Simulation summary

| formula | case | functional | ΔE vs. the undeformed cell [meV/atom] | direction-averaged in-plane stress σ$_{ip}$ (positive for tension) [GPa] |
|---|---|---|---|---|
| B1 sodium bromide | +1.2% (001) biaxial strain | GGA-PBE | 0.618 | 0.499 |